Computed values

With ωB97X-D3(BJ), we obtain for gaseous InMePh⁻ (singlet, anion of: methyl(phenyl)indium) a Hirshfeld charge on the In atom of -0.09 e, a Hirshfeld charge on the methyl ligand of -0.40 e and a Hirshfeld charge on the phenyl ligand of -0.51 e.